DFT results

Ba2PbAs2 in Cmc21
functional: GGA-PBEsol
remark: doubtful: the gap is so narrow that the bands may be inverted
CBM effective mass: 0.37 mₑ